## beta-Si₃N₄ (P6₃/m, No. 176), vacancy–C defect pair (Va_N–C_N), charge +1, spin 1/2, on the N site with 3 Si at a mean 1.74 Å and the N site with 3 Si at a mean 1.74 Å, about C1 symmetry, nucleus: N with 3 Si at 1.73 to 1.75 Å, 3.09 Å from the atom with the most spin
r2SCAN on HSE06 geometries results
remark: this charge is never the stable one
¹⁴N NQCC: -2.06 MHz
spin density integrated over the atom's Voronoi cell: 0.028 electrons

## Rh(CH₂CHCH₂)₃(ads) → Rh(CH₂CHCH₂)₂(CH₂CHCH)(ads) + H(ads) on Rh(111) at a NH precoverage of 3.8 nm⁻², A = 1.57 nm²
rev-vdW-DF2 results
remark: this method missed its lab check on clean surfaces' barriers; any barrier to entering the layer is left out
transition-state energy relative to the gas-phase reactant: -0.17 eV

## gaseous Mo(MeCp)(CO)(NO)
r2SCAN-D4//ωB97X-D3(BJ) results
ΔEST (triplet minus singlet): 22.7 kJ/mol

## Mo(PF₃)₆/Mo(110)
detailed balance with unit sticking on r2SCAN+rVV10//rev-vdW-DF2 results
remark: the same calculation in rev-vdW-DF2 missed its lab check on binding energies
log10 k_des (s⁻¹) at 200 °C: 12.0
log10 k_des (s⁻¹) at 300 °C: 13.0
log10 k_des (s⁻¹) at 400 °C: 13.7

## Si-I, O–O defect pair (Oᵢ–Oᵢ), ground-state structure at each charge state q
DFT (r2SCAN) results
lowest principal elastic dipole moment at charge 0 (positive sign: defect expands the lattice): 4.4 eV
middle principal value of the elastic dipole tensor Pij at q = 0 (positive = expands the crystal): 11.9 eV
largest eigenvalue of the defect force-dipole tensor at charge 0 (positive when the defect expands the lattice): 19.5 eV

## bixbyite In₂O₃, vacancy–Mg defect pair (Va_In–Mg_In), charge -1, spin 1/2, on the In site with 6 O at a mean 2.18 Å and the In site with 6 O at a mean 2.19 Å, about C1 symmetry, nucleus: Mg with 5 O at 2.05 to 2.15 Å, part of the defect, 2.52 Å from the atom with the most spin
hybrid DFT (HSE06) results
²⁵Mg nuclear quadrupole coupling constant: 8.02 MHz
asymmetry of the EFG tensor: 0.40
spin density integrated over the atom's Voronoi cell: 0.000 electrons

## free pair of neutral iron and gold atoms, lowest-energy state found, zero impact parameter, as a function of c.m. collision energy
scalar-relativistic LDA results
remark: not checked against measurements
minimum approach distance at an energy of 1 eV: 1.778 angstrom
minimum approach distance at an energy of 3 eV: 1.704 angstrom
minimum approach distance at an energy of 10 eV: 1.551 angstrom
minimum approach distance at an energy of 30 eV: 1.344 angstrom
minimum approach distance at an energy of 100 eV: 1.090 angstrom
minimum approach distance at an energy of 300 eV: 0.866 angstrom

## W_Ru at the Σ5(310)[001] STGB in RuAl (CsCl structure), areal solute density 1.18 atoms/nm²
r2SCAN + Landauer transport results
remark: this method missed its lab check on pure metals' clean boundaries; may not be converged
ΔRA relative to the clean boundary: 0.040 fΩ m²
resistance–area product (RA): 2.43 fΩ m²
mean reflection coefficient for electrons: 76.1 %
Landauer conductance per unit area: 0.3129 ×10¹⁵ S/m²

## clean Cu(111), C atom (in C2H5Zn; bonded to 3 H and C) of reacted ZnEt2 (split into C2H5Zn (on Cu) and C2H5 (on Cu)), θ = 0.67 nm⁻²
PBEsol ΔSCF on r2SCAN+rVV10 geometries results
remark: its lab check passed, but had no case like this; other products may be lower
C 1s binding energy (referenced to the Fermi level, calibrated to one measured line): 284.31 eV

## Ru(0001) with one hcp-bound O atom per four top-layer Ru atoms (2×2 periodicity), surface Ru atom (bonded to O and 9 Ru, and to Zn of the adsorbate; 1.1 Å below the adsorbate-free surface's top heavy atom; one of 3 alike) beside the adsorbed product of the step ZnEt2 → ZnEt* + Et*, θ = 0.99 nm⁻²
r2SCAN+rVV10 results
remark: the product may have lower forms
bond distance R(Ru–O): 2.02 angstrom
shortest Ru-Ru bond distance: 2.58 angstrom
longest Ru–Ru bond length: 2.84 angstrom
ruthenium–zinc bond distance to the adsorbate: 2.63 angstrom

## β-ZrF₄(100) + 1 ZrF₄ unit, reaction Zr* + F* + H(Me2amd)(g) → Zr(Me2amd)* + HF(g) (Me2amd = N,N'-dimethylacetamidinate) at the added Zr atom (originally bonded to 6 F), cell area 1.54 nm²
ωB97M-V//r2SCAN+rVV10 results
remark: not checked against measurements
reaction energy of the ligand uptake step: -0.51 eV

## bare (100) face of TiN, reaction HfCl4 → HfCl3* + Cl* at a full inhibitor layer of pyridine (bound by pyridine → C5H4N* + ½ H2; 4.5 per nm²), supercell area of 1.78 nm²
r2SCAN+rVV10 results
remark: not checked against measurements; other bonds change too; the inhibitors move aside, over an unknown barrier
E(adsorbed products) − E(separated reactants): -0.11 eV

## am-InGaZnO₄, O atom (bonded to 1 In and 2 Ga; 3.97 Å from the defect) at interstitial H (charge -1; as H on metal; nearest metals Zn at 1.7 Å, In at 1.9 Å, Zn at 2.6 Å, Zn at 3.4 Å and Ga at 3.4 Å)
DFT (r2SCAN) results
remark: not checked against measurements; a learned potential made the glass; usually not the lowest form at this charge; without the cell's charged background, about 0.2 eV higher per unit of positive charge; with the core hole its sign may differ
initial-state O 1s core-level binding energy shift relative to the O average in the defect-free film: -0.25 eV
initial-state chemical shift of the O 1s XPS binding energy from the same atom's defect-free value: -0.11 eV

## amorphous Al₂O₃ surface with an OH density of 7.2 nm⁻², reaction WF6 → WF5* + F* at a full inhibitor layer of aniline (bound by aniline + OH* → C6H6N* + H2O; 4.5 per nm²), less one molecule per cell,, 1.11 nm² surface unit cell, gas-phase pressure of 10 Pa
transition-state theory on rev-vdW-DF2//r2SCAN+rVV10 results
remark: not checked against measurements; an unconfirmed saddle; one patch of a glass that a learned potential made; the slab has a lower form; with estimated vibrations
decadic logarithm of the rate coefficient in s⁻¹ for reaction out of the adsorbed state at 400 °C: -0.4

## Al on Ti's site in a stack of amorphous HfO2 between TiN(111) electrodes with 5.2 more O per nm², in the electrode's outer plane at interface 1, at a site bonded to 3 N + 3 O, 8.6×10¹³ per cm²
hybrid DFT (HSE06) results
remark: one site in one model; run without spin
Bader effective charge of the Al atom (negative = electrons gained): 2.56 e

## gaseous AuMe(CO), name: carbonyl(methyl)gold
binary-encounter-Bethe (BEB) theory on Hartree-Fock orbitals with an ωB97M-V threshold results
remark: not checked against measurements; Hartree-Fock's electronic state may differ from DFT's
total electron ionization cross section at 70 eV: 11.0 Å²
total electron ionization cross section at 100 eV: 11.0 Å²
total electron ionization cross section at 200 eV: 9.09 Å²
total electron ionization cross section at 500 eV: 5.55 Å²
total electron ionization cross section at 1000 eV: 3.42 Å²

## gas-phase ion-pair formation e⁻ + Zr(NH2)(NMe2) → Zr(NMe2)⁺ (rearranged) + NH2⁻ + e⁻
r2SCAN-D4//ωB97X-D3(BJ) results
remark: not checked against measurements; a ground state's spin is unsure
reaction threshold energy from thermochemistry at 0 K: 9.26 eV

## alpha-Ti (P6₃/mmc, No. 194), substitutional S atom
RPBE results
remark: the same calculation in PBEsol missed its lab check
Ω_rel: -7.1 Å3
strain derivative of the formation energy under tensile biaxial strain in the (001) plane: -7 meV/%
rate of change of the formation energy with uniaxial-stress tensile strain along [100], lowest value over orientations: -74 meV/%
strain sensitivity of the defect formation energy under [100] uniaxial tensile stress, signed maximum over orientations: 142 meV/%

## aqueous-phase scission of the tin–oxygen bond in Sn(OH)₃-OSn(OH)₃ (a molecular model for SnO₂) by HCl, with 3 extra waters treated explicitly, 1 mol L⁻¹ preassembled etchant, metal first coordinates the incoming group
ωB97M-V/SMD//B3LYP-D4 results
remark: this method missed its lab check; includes the metal's uptake of water; the metal may hold too few waters; forms with a further bridge, which can be much lower, were left out
ΔG of the reactant complex vs. separated reactants (25 °C): -97.3 kJ/mol
relative Gibbs energy of TS1 (Sn-Cl bond forming and H transfer, 25 °C, separated reactants taken as zero): -74.8 kJ/mol
Gibbs free energy of the intermediate (bond intact, new non-water ligand on the metal) relative to the separated reactants at 25 °C: -135.9 kJ/mol
Gibbs free energy of TS2 (Sn–O bond cleavage) relative to the separated reactants at 25 °C: -89.4 kJ/mol
relative free energy of the product complex (PC) at 25 °C, with the sum of the isolated reactants set to zero: -102.9 kJ/mol

## reaction Ir(acac)* → Ir* + acac* on Si-terminated IrSi(011) (axes b < a < c), acac: acetylacetonate
rev-vdW-DF2 results
remark: this method puts whole depositions too far uphill
reaction energy relative to isolated adsorbed species, without coadsorbate interactions: 0.09 eV

## dried a-SiO₂ with strained, exposed Si atoms and 1.4 free OH groups per nm², C atom (in C11H13Hf; bonded to 3 H and Hf) of reacted HfCp2Me2 (split into C11H13Hf (on O) and CH3 (on Si)), θ = 0.69 nm⁻²
PBEsol ΔSCF on r2SCAN+rVV10 geometries results
remark: its lab check passed, but had no case like this; one small patch, and a learned potential made the glass; the surface is metastable, as it has a lower form; other products may be lower
C 1s XPS peak position on a binding-energy scale zeroed at the adsorbate-free surface's vacuum level and calibrated with one measured line: 288.66 eV

## clean m-HfO₂(-111) surface with an adsorbed Ag_6 cluster, putative global minimum, unreacted with the surface
DFT (PBEsol) results
remark: the same calculation in r2SCAN+rVV10 missed its lab check
cluster binding energy per atom vs. separated adatoms on the surface (positive = bound): 1.25 eV
dissociation energy for loss of one atom as an isolated adatom: 1.88 eV
ΔE per atom relative to bulk metal: 1.08 eV
average binding energy per atom of the supported cluster, free-atom reference (positive = bound): 2.01 eV
E_4 + E_2 − EN (adsorbed clusters, N the total number of atoms): 1.15 eV
E_3 + E_3 − EN (adsorbed clusters, N the total number of atoms): 1.98 eV

## the gas-phase reaction AsH2(iBu) → AsH2 + iBu
a collision-limit estimate on PBE0-D3(BJ) results
remark: not checked against measurements
log10 of the upper limit to the high-pressure-limit rate constant (s⁻¹) at 200 °C: -8.5
log10 of the upper limit to the high-pressure-limit rate constant (s⁻¹) at 300 °C: -3.7
log10 of the upper limit to the high-pressure-limit rate constant (s⁻¹) at 400 °C: -0.4

## magnesium oxide (MgO) (Fm-3m, No. 225), Au atom occupying a Mg lattice site, ground-state structure at each charge state q
DFT (r2SCAN) results
remark: not checked against measurements
principal value of the isotropic elastic dipole tensor, P, for q = -1 and EF = E_VBM (positive = expansive): 15.3 eV